[r2SCAN] LaY5Al6 (Immm): mean Bader charge on lanthanum atoms = 0.96 e, mean Bader charge on yttrium atoms = 1.36 e, mean Bader charge on aluminum atoms = -1.29 e